* In4Sb3Se (Cmmm): BEEF-vdW N(E) within ~0.2 eV of EF 0.568 states/eV per atom
* V2MoO6 (P-31m), +1.2% biaxial strain in the (0001) plane: DFT (PBEsol) N(E) within ~0.2 eV of EF 0.450 states/eV per atom, spin polarization around the Fermi energy 46.74 %, largest atomic spin magnetic moment 1.329 Bohr magnetons, E(ε) − E(0) 2.708 meV atom⁻¹, avg. in-plane stress (+ = tension) 4.017 GPa
* Ag3Cd (P6_3/mmc): MVS N(E) within ~0.2 eV of EF 0.241 states/eV per atom
* V8Au (I4/mmm), +2% uniaxial strain along [001]: DFT (LDA) N(E) within ~0.2 eV of EF 1.032 states/eV per atom